DFT results

When fluorine interstitial defect in amorphous In-Ga-Zn oxide of metal composition In:Ga:Zn = 1:4:1 (fluoride site in the -1 state, F–cation distances 1.96 Å (Ga) and 2.11 Å (Zn), E_F at the CB edge, ref. ½F₂) is calculated with DD-PBE0 (remark: a learned potential made the glass; not checked against measurements; one site in one model), the E_f (q = -1) is -3.59 eV. When Ru(hfac)2 adsorbed on Ru(0001) (hfac: hexafluoroacetylacetonate) is calculated with optB88-vdW//rev-vdW-DF2 (remark: the same calculation in rev-vdW-DF2 missed its lab check), the E_f [Ru(s)/H₂O(g)/CH₄(g)/HF(g)/H₂(g) references] is 15.69 eV. We ran DFT-HSE06 on substitutional F at the O site in a-InGaZnO with In:Ga:Zn = 5:1:3 (site-averaged, E_F at the CBM, relative to ½F₂ and ½O₂) (remark: a learned potential made the glass; not checked against measurements; some sites trap no further electrons; some of its traps are shallow in r2SCAN, and may ionise in a larger cell) and found that its E_f (q = -1) is 0.89 eV. We ran DFT-r2SCAN on a hole-induced peroxide defect (self-trapped holes, net charge +2) in amorphous In-Ga-Zn oxide of atomic ratio In:Ga:Zn = 2:1:2 (localized within a few Å of an O site at the valence band maximum, originally coordinated by two In (2.02, 2.08 Å) and one Zn (2.14 Å), Fermi level at the CBM, referenced to the pristine film) (remark: a learned potential made the glass; not checked against measurements, and a related check on crystals missed; one site in one model; includes a lasting rearrangement of the glass; the holes would rather be in the valence band) and found that its E_f (q = +2) is 2.51 eV. When atomic oxygen adsorbed on the Ir(111) surface with 1.9 preadsorbed acetylacetonate ligands per nm² (1.61 nm² cell, acac: acetylacetonate) is calculated with optB88-vdW//rev-vdW-DF2 (remark: the same calculation in rev-vdW-DF2 missed its lab check on clean surfaces), the formation energy referenced to gas-phase H₂O and H₂ is 0.38 eV. We ran r2SCAN+rVV10//rev-vdW-DF2 on MoH2 adsorbed on Mo/Si-terminated tetragonal MoSi2(110) (remark: the same calculation in rev-vdW-DF2 missed its lab check) and found that its formation energy relative to Mo(s) and H₂(g) is 0.26 eV. When Al(CH3) adsorbed on Al/Ir-terminated IrAl(110) is calculated with RPBE//rev-vdW-DF2 (remark: the same calculation in rev-vdW-DF2 missed its lab check), the formation energy relative to Al(s), CH₄(g) and H₂(g) is -1.00 eV. We ran DFT-r2SCAN on nitrogen substituting for oxygen in amorphous InGaZnO₄ with a low density of 5.24 g/cm³ (Fermi level at the conduction band edge, reference states ½N₂ and ½O₂, oxygen site with original nearest neighbors Ga (1.87 Å) and In (2.11, 2.15 Å)) (remark: a learned potential made the glass; not checked against measurements, and a related check on crystals missed; a single hole may be bound too weakly; one site in one model) and found that its E_f (q = 0) is 4.58 eV. We ran rev-vdW-DF2 on Cp adsorbed on Al/Co-terminated CoAl(110) (remark: this method missed its lab check) and found that its formation energy referenced to gas-phase CH₄ and H₂ is 4.64 eV. We ran optB88-vdW//rev-vdW-DF2 on atomic H adsorbed on Pt(111) (remark: the same calculation in rev-vdW-DF2 missed its lab check) and found that its formation energy referenced to gas-phase H₂ is -0.38 eV. When an interstitial H atom near the interface of a Si₄O₅N₂ layer on Si(001) (0.5 Å into the amorphous Si4O5N2 from interface 1, bonded to 1 Si at charge +1, bonded to 1 Si at charge -1, Fermi level at the VBM of Si, against H2 molecules) is calculated with DFT-r2SCAN (remark: one site in one model; a lower state of another sort isn't counted; the H stays a proton, with its electrons on the stack's own atoms; not converged with the cell's size; not checked against measurements), the E_f (q = 0) is 1.04 eV. We ran DFT-HSE06 on oxygen vacancy in amorphous Ga–Zn–O (Ga:Zn = 1:5) (O coordination 2 Ga + 1 Zn, mean of 3 sites, Fermi level at E_C, versus ½O₂) (remark: a learned potential made the glass; not checked against measurements) and found that its E_f (q = +2) is 4.57 eV. When TaHCp2 adsorbed on N-terminated ε-TaN(10-11) is calculated with RPBE//rev-vdW-DF2 (remark: the same calculation in rev-vdW-DF2 missed its lab check; a pose with a barely broken bond is lower; some starts fell apart, so it may be short-lived), the formation energy relative to Ta(s), CH₄(g) and H₂(g) is 11.41 eV. When Rh(C2H4)Cp adsorbed on Rh(211) is calculated with r2SCAN+rVV10//rev-vdW-DF2 (remark: the same calculation in rev-vdW-DF2 missed its lab check; the slab's lower magnetic state isn't used), the formation energy relative to Rh(s), CH₄(g) and H₂(g) is 5.78 eV. When CCCHCC adsorbed on Sc/Si-terminated ScSi(010) (axes c < a < b) is calculated with optB88-vdW//rev-vdW-DF2 (remark: the same calculation in rev-vdW-DF2 missed its lab check), the formation energy referenced to gas-phase CH₄ and H₂ is 7.37 eV. When hydrogen interstitial defect in amorphous In-Ga-Zn oxide of metal composition In:Ga:Zn = 5:1:6 (mean over sites, Fermi level at the conduction band minimum, against ½H₂) is calculated with DD-PBE0 (remark: a learned potential made the glass; not checked against measurements), the E_f (q = +1) is -0.61 eV and the formation energy of the defect with charge -1 (non-hydride configurations excluded at charge -1) is 0.87 eV. When Ti(cyclo[CCHCHCHCH])Cl3 adsorbed on Si/Ti-terminated Ti5Si3(0001) is calculated with optB88-vdW//rev-vdW-DF2 (remark: the same calculation in rev-vdW-DF2 missed its lab check; a bond is so stretched that an adsorbate may be little more than its pieces; its magnetic state may differ from rev-vdW-DF2's; the program warned about an electronic state), the formation energy relative to Ti(s), CH₄(g), HCl(g) and H₂(g) is -2.44 eV. When an interstitial H atom near the interface of a SiO₂ layer on Si(111) (5.3 Å into the amorphous SiO2 from interface 2, bonded to 1 O at charge +1, bonded to 1 Si at charge -1, Fermi level at the VBM of Si, against H2 molecules) is calculated with DFT-HSE06 (remark: one site in one model; not checked against measurements), the E_f (q = +1) is 0.89 eV, the E_f (q = 0) is 2.40 eV and the E_f (q = -1) is 3.13 eV. When oxygen interstitial near the heterointerface of an amorphous Al₂O₃ film on amorphous InGaZnO₄ (distance to interface 1 = 2.3 Å, in a-InGaZnO₄, CN(O) = 2 at q = +2, CN(Ga) = 2 and CN(Zn) = 1 at q = -2, E_F - E_VBM(a-InGaZnO₄) = 0, μ referenced to O₂ molecules) is calculated with HISS (remark: one site in one model; not checked against measurements), the E_f (q = +1) is -0.70 eV. We ran DFT-r2SCAN on a single N-for-O substitution in amorphous-phase In₂O₃ (O site, d(In–O) = 2.02, 2.10, 2.16 Å in the defect-free cell, E_F = E_CBM, chemical potentials from ½N₂ and ½O₂) (remark: a learned potential made the glass; not checked against measurements, and a related check on crystals missed; one site in one model) and found that its E_f (q = +1) is 4.98 eV. When a single O₂ molecule in an interstitial position in amorphous 1:1 In-Ga oxide (next to a void, where at charge 0 it settles as triplet-state O₂, both O atoms lacking metal bonds, Fermi level at the bottom of the conduction band, O₂ gas as the reference state) is calculated with DD-PBE0 (remark: a learned potential made the glass; not checked against measurements, and a related check on crystals missed; without dispersion; one site in one model), the E_f (q = 0) is 1.19 eV, the E_f (q = -1) is 0.13 eV and the E_f (q = -2) is -1.09 eV. When interstitial O in amorphous In-Ga-Zn oxide (In:Ga:Zn = 2:1:3) (at a site where it rests at charge 0 as a peroxide ion, with O bonded to Zn at 2.14 Å, In at 2.27 Å, In at 2.34 Å, and O bonded to Zn at 2.06 Å, Zn at 2.07 Å, Ga at 2.23 Å, Fermi level at the conduction band minimum, against ½O2) is calculated with DFT-HSE06 (remark: a learned potential made the glass; not checked against measurements, and a related check on crystals missed; a single hole may be bound too weakly; one site in one model), the E_f (q = -1) is 0.39 eV. We ran HSE06 (relaxed in HSE06) on N_O in amorphous Ga-Zn oxide (Ga:Zn = 5:1) (O site originally coordinated by two Ga (1.90, 1.92 Å) and two Zn (2.01, 2.12 Å), Fermi level at the CBM, relative to ½N₂ and ½O₂) (remark: a learned potential made the glass; not checked against measurements, and a related check on crystals missed; one site in one model) and found that its E_f (q = +1) is 6.28 eV, its E_f (q = 0) is 4.90 eV and its E_f (q = -1) is 3.13 eV. When SiCl₂I on Ni-terminated δ-Ni₂Si(100), axes b < a < c is calculated with optB88-vdW//rev-vdW-DF2 (remark: the same calculation in rev-vdW-DF2 missed its lab check; a bond is so stretched that an adsorbate may be little more than its pieces; some starts fell apart, so it may be short-lived), the reaction energy of formation from gaseous HCl, SiH₄, HI and H₂ is -4.53 eV. When one added water molecule (whole or as two hydroxyls) in amorphous In-Zn oxide (In:Zn = 1:3) (at a site beside a void where it rests at charge 0 as two hydroxyls, with O bonded to Zn at 2.00 Å, Zn at 2.20 Å, In at 2.30 Å, and O bonded to Zn at 2.04 Å, Zn at 2.15 Å, Zn at 2.19 Å, Fermi level at the conduction band minimum, against water vapour) is calculated with DD-PBE0 (remark: a learned potential made the glass; not checked against measurements, and a related check on crystals missed; without dispersion; one site in one model), the E_f (q = 0) is -0.84 eV. When CCCCC adsorbed on the Si-terminated (112) surface of tetragonal WSi₂ is calculated with optB88-vdW//rev-vdW-DF2 (remark: the same calculation in rev-vdW-DF2 missed its lab check; the surface itself rearranges), the formation energy referenced to gas-phase CH₄ and H₂ is 8.40 eV. We ran optB88-vdW//rev-vdW-DF2 on TiNF3 adsorbed on N/Ti-terminated TiN(100) (remark: the same calculation in rev-vdW-DF2 missed its lab check) and found that its formation energy relative to Ti(s), HF(g), NH₃(g) and H₂(g) is -7.19 eV. When CH₃C(CH₂)N on the Al/Ni-terminated (110) surface of NiAl is calculated with optB88-vdW//rev-vdW-DF2 (remark: the same calculation in rev-vdW-DF2 missed its lab check), the formation energy (gas-phase references: CH₄, NH₃, H₂) is 2.58 eV. We ran rev-vdW-DF2 on Hf(CH₃NCH₂)(N(CH₃)₂)3 adsorbed on the (100) surface of HfN terminated by both Hf and N (remark: this method missed its lab check; the program warned about an electronic state) and found that its formation energy relative to Hf(s), CH₄(g), NH₃(g) and H₂(g) is 2.24 eV. When flake-C13 adsorbed on Mo(321) (flake-C13: three fused rings of six bare carbon atoms, around one that they share) is calculated with optB88-vdW//rev-vdW-DF2 (remark: the same calculation in rev-vdW-DF2 missed its lab check), the formation energy referenced to gas-phase CH₄ and H₂ is 17.38 eV. When interstitial fluorine in amorphous gallium zinc oxide (Ga:Zn = 2:1) (fluoride site in the -1 state, F–cation distances 1.98 Å (Zn), 2.21 Å (Ga), 2.24 Å (Ga), E_F at the CB edge, vs. ½F₂) is calculated with HISS (remark: a learned potential made the glass; not checked against measurements; one site in one model; includes a lasting rearrangement of the glass), the E_f (q = -1) is -4.04 eV. We ran RPBE//rev-vdW-DF2 on N* on Al/Sc-terminated Al₃Sc(111) (remark: the same calculation in rev-vdW-DF2 missed its lab check) and found that its formation energy referenced to gas-phase NH₃ and H₂ is 0.10 eV.